Al₄Ti₃O₁₂ (R3̄) was studied in MACE-MPA-0 (machine-learned potential), where its lowest zone-center optical phonon frequency (negative if imaginary) equals 84.61 1/cm.